Calculated properties

Compound; Space group; Case; Functional; Remark; Result
RuTi; Pm-3m; Hf_Ru, rich limits set by the pure elements or spontaneous vacancies, ignoring other compounds; r²SCAN; "not checked against measurements; may not be converged with the cell's size"; "Hf impurity formation energy in the Ru-rich limit, referenced to bulk Hf 3.06 eV; Hf impurity formation energy in the Ti-rich limit, referenced to bulk Hf 1.36 eV"
bare silicon (001) surface with a 2×1 reconstruction; -; band of the Si-H stretch of SiH bonded to Ge and two Si (one mode per cell) at the reacting site after the step Ge2H6(g) → Ge2H5* + H* (at the two atoms of one dimer (bare Si and bare Ge)), 2.4 nm² cell; rev-vdW-DF2; "not checked against measurements; the product may have lower forms"; out-of-plane IR intensity per cell 12 km/mol
diamond(111), with one H on each top C atom, after replacing 9.1 H per nm² by F; -; reaction H(surface) + 1/2 F2(g) → F(surface) + 1/2 H2(g), 0.88 nm² cell; RPBE//r²SCAN+rVV10; r2SCAN+rVV10 missed its lab check on metals; mean ΔE_rxn from zero up to this coverage -1.65 eV
surface-hydroxylated α-Al2O3(0001) with bridge-bonded OH at an areal density of 15.3 nm⁻²; -; "band of the O-H stretch of hydrogen-bonded OH bonded to two Al (the higher in wavenumber of 2 such; one mode per cell) at the reacting site after the step O-SiMe3* + AlMe3 → O-AlMe2* + SiMe4 (earlier: SiMe3(NMe2) binds at O-H and loses NMe2 as HNMe2), 1.4 nm² cell"; rev-vdW-DF2; the product may have lower forms; average length of the stretching bonds 0.969 Å
the reaction Ir(EtCp)(chd)* → Ir(cyclo[C(CH2CH2)CHCHCHCH])(chd)* + H* on Ir(100); -; chd: 1,3-cyclohexadiene; harmonic transition-state theory on optB88-vdW//rev-vdW-DF2; the same calculation in rev-vdW-DF2 missed its lab check on barriers; log10 of the reactive sticking probability at 300 °C 0.0
pristine Mo(110) slab; -; "band of the antisymmetric stretch of H bonded to Mo and Si (mixed with the symmetric stretch of H bonded to Mo and Si; the higher in wavenumber of 2 such; one mode per cell) at the reacting site before the step SiH2Cl* → SiH2* + Cl* (earlier: SiH2Cl2 dissociates at its bond to Cl), 1.1 nm² cell"; r²SCAN+rVV10; not checked against measurements; out-of-plane IR intensity per cell 3.9 km/mol
oxygen-doped 4H-SiC (P6_3mc) with [O_C] = 7.6×10²⁰ cm⁻³ (1.56% of that sublattice); -; periodic array of neutral dopants, site beside 4 Si (quasi-cubic), at the undoped r2SCAN lattice, site symmetry m, no spin-orbit coupling; HSE06 on r²SCAN geometries; "not checked against measurements; another form is close in energy, and other methods may prefer it; other states lie between the host-like edges"; "theoretical doping-induced change in the separation of the host-like conduction and valence band edges 0.063 eV; theoretical HOMO–LUMO gap of the doped supercell over the sampled k-points 2.022 eV"
Sc(MeCp)3 adsorbed on Al/Sc-terminated Al3Sc(111) precovered with 6.9 CH3 per nm²; -; 2.03 nm² cell; r²SCAN+rVV10//rev-vdW-DF2; "the same calculation in rev-vdW-DF2 missed its lab check on clean surfaces; it binds differently on the clean surface"; weakening of adsorption relative to the clean surface (positive if weaker) 1.01 eV
tantalum carbide; Fm-3m; bound S–vacancy pair, with the vacancy on the Ta site,, S next to 5 Ta and 6 C, host C displaced off the lattice sites, including the vacancy's formation, S taken from S2 gas, removed Ta referred to the pure element; PBEsol on rescaled r²SCAN geometries; not checked against measurements; "heat of solution without zero-point correction 5.30 eV; impurity solution energy after r2SCAN zero-point correction 5.35 eV"
wurtzite aluminum nitride; P6_3mc; (N_i + N_i) complex, charge -1, spin 1/2, about C1 symmetry; HSE; -; "combined contribution of all aluminum atoms to the net spin magnetisation 0.08 electrons; combined contribution of all nitrogen atoms to the net spin magnetisation 0.92 electrons"
gas-phase protolysis MoH2Cp2 + (CH3)3CNH2 → MoH((CH3)3CNH)Cp2 + H2; -; -; ωB97X-D3(BJ); -; "length of the newly formed Mo–N bond in the first product 2.04 Å; Mayer bond order of the first product's new molybdenum–nitrogen bond 0.89; net atomic charge of Mo in the first product by Hirshfeld partitioning 0.48 e; H–H bond distance (new bond, second product) 0.76 Å; Mayer BO (new H-H bond, product 2) 1.00"
dissociation of adsorbed Al(N(CH3)2)3Cl into adsorbed Al(N(CH3)2)3 and Cl on Al-terminated Ni2Al3(10-11); -; -; harmonic transition-state theory on rev-vdW-DF2; this method missed its lab check on barriers; "log10 k_fwd (s⁻¹) at 200 °C 5.4; log10 k_fwd (s⁻¹) at 300 °C 6.9; log10 k_fwd (s⁻¹) at 400 °C 8.0; lg(k_rev/s⁻¹) at 300 °C, site-normalised, unit coverages 0.9"